1. rock-salt YSb [No. 225], r2SCAN-relaxed structure: r2SCAN + Boltzmann transport with a constant mean free path (remark: not checked against measurements; without dispersion, so weakly bound layers or chains may lie too far apart) transverse Lorentz-force magnetoresistance Δρ/ρ (mean over three axes, B × MFP = 100 T nm) 1.8 %, transverse Lorentz-force magnetoresistance Δρ/ρ (mean over three axes, B × MFP = 1000 T nm) 100 %, longitudinal Lorentz-force magnetoresistance Δρ/ρ_0 (three-axis mean, B × mean free path = 100 T nm) 0.12 %, longitudinal Lorentz-force magnetoresistance Δρ/ρ_0 (three-axis mean, B × mean free path = 1000 T nm) 1.7 %
2. A15 Nb₃Te, r2SCAN-relaxed structure: r2SCAN + Boltzmann transport with a constant mean free path (remark: not checked against measurements) transverse Lorentz-force magnetoresistance Δρ/ρ (mean over three axes, B × MFP = 100 T nm) 1.7 %, transverse Lorentz-force magnetoresistance Δρ/ρ (mean over three axes, B × MFP = 1000 T nm) 36 %, longitudinal Lorentz-force magnetoresistance Δρ/ρ_0 (three-axis mean, B × mean free path = 100 T nm) 0.31 %, longitudinal Lorentz-force magnetoresistance Δρ/ρ_0 (three-axis mean, B × mean free path = 1000 T nm) 4.6 %
3. TaCr₂ [No. 194], r2SCAN-relaxed structure: PBEsol + Boltzmann transport with a constant mean free path (remark: not checked against measurements) transverse Lorentz-force magnetoresistance Δρ/ρ (mean over three axes, B × MFP = 100 T nm) 1.2 %, transverse Lorentz-force magnetoresistance Δρ/ρ (mean over three axes, B × MFP = 1000 T nm) 30 %, longitudinal Lorentz-force magnetoresistance Δρ/ρ_0 (three-axis mean, B × mean free path = 100 T nm) 0.41 %, longitudinal Lorentz-force magnetoresistance Δρ/ρ_0 (three-axis mean, B × mean free path = 1000 T nm) 7.7 %
4. Zr₃Pd₄ [No. 148], r2SCAN-relaxed structure: LAK + Boltzmann transport with a constant mean free path (remark: not checked against measurements) transverse Lorentz-force magnetoresistance Δρ/ρ (mean over three axes, B × MFP = 100 T nm) 2.9 %, transverse Lorentz-force magnetoresistance Δρ/ρ (mean over three axes, B × MFP = 1000 T nm) 64 %, longitudinal Lorentz-force magnetoresistance Δρ/ρ_0 (three-axis mean, B × mean free path = 100 T nm) 1.7 %, longitudinal Lorentz-force magnetoresistance Δρ/ρ_0 (three-axis mean, B × mean free path = 1000 T nm) 32 %